Calculated properties

Compound	Symmetry	Method	Density of states within about 0.4 eV of the Fermi level [states/eV per atom]
niobium carbide	#194	SCAN	0.423